crystal  space group  system  theory  remark  result
As₃Ga₅PSb  Cm  -  PBEsol  -  mh* (harmonic average over directions) 0.067 m_e
Cu₃InO₆Sc₂  C2/m  -  r2SCAN  doubtful  mh* (harmonic average over directions) 2.562 m_e
Bi3AsSe3O4  Amm2  -  r2SCAN  doubtful  mh* (harmonic average over directions) 0.478 m_e
CsHSe  P2₁/m  -  PBEsol  -  mh* (harmonic average over directions) 0.852 m_e
Pb₅SnTe₆  C2/m  -  PBEsol  -  mh* (harmonic average over directions) 0.092 m_e; VRH shear modulus G 27.84 GPa; Young's modulus (Voigt–Reuss–Hill average) 69.25 GPa; Poisson's ratio (Hill) 0.244; vL (polycrystal) 3.197 km s⁻¹
ordered CdI₀.₂₅Br₁.₇₅  Pm  -  rVV10  doubtful: it relaxed to a cell whose proportions differ from the given one's by over 8%  mh* (harmonic average over directions) 0.808 m_e; VRH shear modulus G 9.52 GPa; Young's modulus (Voigt–Reuss–Hill average) 24.96 GPa; ω_max(Γ) of the simulation cell 169.5 cm-1; mixing energy relative to CdBr₂ and CdI₂ in the R3̄m structure 4.562 meV per atom; Poisson's ratio (Hill) 0.311
BeBr₃Tl  C2/m  -  PBEsol  -  mh* (harmonic average over directions) 1.469 m_e; VRH shear modulus G 5.82 GPa; Young's modulus (Voigt–Reuss–Hill average) 14.91 GPa; Poisson's ratio (Hill) 0.281; vL (polycrystal) 1.898 km s⁻¹
GaInN₃Sc  Cc  -  r2SCAN  doubtful  mh* (harmonic average over directions) 2.699 m_e
In3Al2As4Sb  Imm2  -  r2SCAN  -  mh* (harmonic average over directions) 0.128 m_e
AlCu₂S₂ScSe₂  C2  -  r2SCAN  -  mh* (harmonic average over directions) 1.101 m_e
Al₂In₂Se₃Te  Pm  -  rev-vdW-DF2  -  mh* (harmonic average over directions) 0.266 m_e; VRH shear modulus G 14.89 GPa; Young's modulus (Voigt–Reuss–Hill average) 37.16 GPa; ω_max(Γ) of the simulation cell 343.0 cm-1; Poisson's ratio (Hill) 0.248
As₂BaLi₄  R3̄m  -  r2SCAN  -  mh* (harmonic average over directions) 0.428 m_e
Cd₂Rb₂SSe₂  C2/m  -  OFR2  doubtful  mh* (harmonic average over directions) 0.738 m_e
FrK2H3  P-3m1  -  PBEsol  -  mh* (harmonic average over directions) 0.699 m_e; VRH shear modulus G 9.49 GPa; Young's modulus (Voigt–Reuss–Hill average) 22.84 GPa; C11 24.44 GPa; C12 6.79 GPa
Mg₂O₈P₂Sr  P3̄  -  r2SCAN+rVV10  doubtful  mh* (harmonic average over directions) 4.662 m_e
Ga₂Mg₂S₅  P3̄m1  two-dimensional crystal, 2 layers  r2SCAN+rVV10  -  mh* (harmonic average over directions) 0.602 m_e